{"compound": "(001) F8Ni2Pt surface", "space_group": "C2/m", "system": "t_film = 4.2 Å", "method": "PBEsol+SOC", "remark": "not the ground state", "magnetic moment per atom [μB per atom]": 0.36}
{"compound": "TiVFeCo", "space_group": "F-43m", "method": "DFT (LDA)", "magnetic moment per atom [μB per atom]": 0.44}
{"compound": "(11-20) C4Cr2NbTa surface", "space_group": "R-3m", "system": "t_film = 4.6 Å", "method": "r2SCAN+rVV10", "magnetic moment per atom [μB per atom]": 0.40}
{"compound": "Co8Ir5Rh", "space_group": "C2", "method": "DFT-PBEsol", "magnetic moment per atom [μB per atom]": 0.82}
{"compound": "HfMoSn2Se8", "space_group": "C2/m", "method": "OFR2", "remark": "not the ground state", "magnetic moment per atom [μB per atom]": 0.15}
{"compound": "(11-20) CrN2 surface", "space_group": "P-6m2", "system": "t_film = 8.0 Å", "method": "DFT-r2SCAN", "remark": "doubtful", "magnetic moment per atom [μB per atom]": 0.22}
{"compound": "(10-10) CMn2Zn surface", "space_group": "P63/mmc", "system": "t_film = 7.3 Å", "method": "DFT-HSE06", "magnetic moment per atom [μB per atom]": 1.66}
{"compound": "(010) NaNiO2 surface", "space_group": "P21/c", "system": "t_film = 4.5 Å", "method": "DFT-HSE06", "magnetic moment per atom [μB per atom]": 0.25}
{"compound": "(001) B2GdRu2 surface", "space_group": "Fddd", "system": "t_film = 9.7 Å", "method": "DFT-PBEsol", "magnetic moment per atom [μB per atom]": 1.41}
{"compound": "(100) SbSiV surface", "space_group": "P4/nmm", "system": "t_film = 5.3 Å", "method": "DFT-PBEsol", "magnetic moment per atom [μB per atom]": 0.26}
{"compound": "(10-10) Co3Ta surface", "space_group": "P63/mmc", "system": "t_film = 8.8 Å", "method": "DFT-HSE06", "magnetic moment per atom [μB per atom]": 0.77}
{"compound": "Gd2O3", "system": "(0001) slab, ~12 Å thick", "method": "DFT-PBEsol", "magnetic moment per atom [μB per atom]": 2.80}
{"compound": "AsFe2Ni", "space_group": "I4/mmm", "method": "DFT-HSE06", "magnetic moment per atom [μB per atom]": 1.54}
{"compound": "(100) Br5Cs2MoO surface", "space_group": "I4mm", "system": "t_film = 7.5 Å", "method": "DFT-r2SCAN", "magnetic moment per atom [μB per atom]": 0.11}
{"compound": "Co2Mo", "system": "(001) slab, film thickness ca. 8 Å, {0001} surface in the underlying hexagonal setting", "method": "vdW-DF2", "magnetic moment per atom [μB per atom]": 0.19}
{"compound": "Mn2FeCo", "system": "(11-20) film, about 7 Å thick, with Ni for the outermost Mn", "method": "HSEsol", "magnetic moment per atom [μB per atom]": 2.75}
{"compound": "B2 MnNi", "space_group": "Pm-3m", "method": "DFT-PBEsol", "magnetic moment per atom [μB per atom]": 2.15}
{"compound": "FePt8", "system": "(100) film, about 8 Å thick ({110} on the underlying cubic axes)", "method": "DFT-r2SCAN", "magnetic moment per atom [μB per atom]": 0.67}
{"compound": "AlCrMnTi", "space_group": "F-43m", "method": "rMS-RPBEl", "remark": "doubtful", "magnetic moment per atom [μB per atom]": 0.98}
{"compound": "Cu2Sb-type AlGeMn", "method": "DFT-PBEsol", "magnetic moment per atom [μB per atom]": 0.58, "measured": "saturation moment per atom 0.567 μB (Cu2Sb type, spontaneous moment)"}
{"compound": "Ni5Pd7", "system": "(100) slab, ≈11 Å thick, Ni → Co substitution at the outermost Ni sites", "method": "DFT-HSE06", "remark": "doubtful: the cells may be in different spin or electronic states, so their differences needn't come from the stated change", "magnetic moment per atom [μB per atom]": 0.73}
{"compound": "(100) InIr2U2 surface", "space_group": "P4/mbm", "system": "t_film = 11.4 Å", "method": "DFT-PBEsol", "magnetic moment per atom [μB per atom]": 0.60}
{"compound": "(110) Fe4Pt surface", "space_group": "I4/m", "system": "t_film = 9.2 Å", "method": "DFT-PBEsol", "magnetic moment per atom [μB per atom]": 2.30}
{"compound": "MnCo2Ga3", "space_group": "P4/mmm", "system": "(110) surface, 5.9 Å film", "method": "HSEsol", "remark": "doubtful: the run may have ended in a false, metastable or unconverged electronic or spin state", "magnetic moment per atom [μB per atom]": 1.08}